Pd4Si (space group P4/nbm) | PBEsol | DOS within ~0.2 eV of E_F: 0.456 states/eV per atom | Voigt–Reuss–Hill shear modulus: 40.57 GPa | Young's modulus E in the Hill approximation: 113.4 GPa | c11: 256.6 GPa | c12: 165.3 GPa | c13: 149.7 GPa; vs measured: Pd4Si (amorphous): shear modulus = 35.5 GPa (293 K), Young's modulus = 87.9 GPa (298 K, pulse-echo)
V4ZnC2S (space group P-6m2), (11-20) surface, 4.5 Å film | N12 | workfunction: 4.2 eV
Ba4CaF10 (space group I4/m, #87), Ca_{Ba}^{0}, 30-atom cell, from the pure elements | TM (remark: doubtful: it includes the strain energy of another functional's geometry) | formation energy E_f: 0.4 eV
Hf2Sn3Se10 (space group C2/m), sheet, 2 layers | HSE03 (remark: doubtful) | computed energy band gap: 0.2 eV
PbBi2Po4 (space group R-3m, #166), Pb_{Bi}^{0}, 28-atom cell, from the pure elements | r2SCAN+rVV10 | formation energy E_f: 0.0 eV
fcc Ti, Ta_{Ti}, 1 in 27 | r²SCAN | DOS within ~0.4 eV of E_F: 1.543 states/eV per atom
MgYAu2 (space group P4/mmm), (110) surface, 9.6 Å film | HSE12s | workfunction: 3.5 eV
LaYIn6 (space group P4/mmm), Zn substituting for In (next to 8 In, 2 La and 2 Y), 1 in 24 | r2SCAN+D3(BJ) | substitution energy: 0.6 eV